Calculated properties

When Li2NaBr3 (space group Cc) is calculated with r2SCAN meta-GGA, the maximum electromechanical coupling coefficient k_t² is 15.7 %, the maximum longitudinal piezoelectric coefficient d33 is 38.1 pC/N, the maximum longitudinal piezoelectric constant e33 is 0.49 C/m2, the highest longitudinal piezoelectric g constant is 510.4 mV m/N, the hydrostatic piezoelectric coefficient dh is 6.8 pC/N and the largest shear component of the piezoelectric tensor dij is 47.6 pC/N.
We ran r2SCAN meta-GGA on Li4Na2Br3Cl3 (space group Cm) and found that its maximum electromechanical coupling coefficient k_t² is 25.3 %, its maximum longitudinal piezoelectric coefficient d33 is 89.1 pC/N, its maximum longitudinal piezoelectric constant e33 is 0.57 C/m2, its maximum effective transverse piezoelectric coefficient e31,f is 0.71 C/m2, its highest longitudinal piezoelectric g constant is 791.5 mV m/N and its largest ratio of the squared effective piezoelectric coefficient e31,f to the absolute permittivity is 8.1 GPa.
When LiBF4 (space group I-4) is calculated with r2SCAN meta-GGA, the maximum electromechanical coupling coefficient k_t² is 9.5 %, the maximum longitudinal piezoelectric constant e33 is 0.14 C/m2, the maximum effective transverse piezoelectric coefficient e31,f is 0.22 C/m2, the largest ratio of the squared effective piezoelectric coefficient e31,f to the absolute permittivity is 2.0 GPa and the hydrostatic piezoelectric coefficient dh is 0.0 pC/N.
When Ca4Si3O9(OH)2 (space group Ama2) is calculated with r2SCAN meta-GGA, the maximum electromechanical coupling coefficient k_t² is 1.3 %, the maximum longitudinal piezoelectric coefficient d33 is 3.0 pC/N, the maximum longitudinal piezoelectric constant e33 is 0.38 C/m2, the maximum effective transverse piezoelectric coefficient e31,f is 0.26 C/m2, the highest longitudinal piezoelectric g constant is 42.3 mV m/N and the largest ratio of the squared effective piezoelectric coefficient e31,f to the absolute permittivity is 0.9 GPa.